Calculated properties

Formula & Space group & System & Method & Remark & Result & lab value \\
\hline
GaS (gallium(II) sulfide) & - & Sn substitutional on Ga in a sheet, 1 out of 18 & SevenNet-l3i5 (machine-learned potential) & - & ΔE_sub 0.52 eV & - \\
Sn2PbSi2Ge5 & C2 & - & GGA-PBEsol & - & average distance from Si to its 4 nearest neighbors 2.416 Å; average distance from Pb to its 4 nearest neighbors 2.708 Å & - \\
PtHfS4 & P2/m & - & r2SCAN+rVV10 & doubtful: the cell's symmetry or starting geometry may have kept it from a lower structure & calculated band gap 0.96 eV & - \\
Hg2Cu10Sb4S13 & I-42m & Zn substitutional on Cu (site 1 of 3), 1 out of 10 & RPBE & doubtful: it includes the strain energy of another functional's geometry & ΔE_sub -0.71 eV & - \\
TaTiHfN3 & P3m1 & - & LDA & - & unit cell dimension a 3.068 Å; cell length c 7.492 Å; mass density 12.21 g cm⁻³; mean NN distance 2.152 Å; smallest interatomic separation 2.115 Å & - \\
CsVBr3 & P63/mmc & neutral V vacancy, 30-atom cell, from the pure elements & r2SCAN+D3(BJ) & not the ground state; doubtful: it includes the strain energy of another functional's geometry & formation enthalpy 1.48 eV & - \\
ordered Sn0.25Si0.75 & P3m1 & - & GGA-PBE & - & V/N 24.0 Å³ per atom & - \\
CdI2-type magnesium chloride & - & neutral Cu interstitial, Cl-rich limit, 27-atom supercell & vdW-DF-cx & doubtful: it includes the strain energy of another functional's geometry & formation enthalpy 4.48 eV & - \\
α-quartz GeO2 & P3221 & (0001) surface, 7.6 Å film & GGA-PBEsol & - & calculated band gap 2.67 eV & bulk GeO2 (hexagonal, quartz type, P3121): band gap = 6.6 eV \\
Ga6N3P2As & P1 & neutral Ga monovacancy (site 5 of 6), 24-atom supercell, referenced to the pure elements & PET-OMAD-S (machine-learned potential) & - & formation enthalpy 2.54 eV & - \\
NiPtTe2(10-10) surface & P-3m1 & slab thickness = 14.5 Å & GGA-PBE & - & electron work function 4.67 eV & - \\
CaGe & Cmcm & - & GGA-PBE & doubtful: it includes the strain energy of another functional's geometry & formation energy per atom -0.62 eV per atom & - \\